DFT results

* Mn2Sn(PO4)3 (space group R-3c): HSE06 maximum absolute local magnetic moment on Mn (atomic-sphere integration) 3.77 μB